When Sr4GaAl3 [Pmm2] is calculated with DFT (r2SCAN), the density of states at the Fermi level is 0.78 per eV per atom.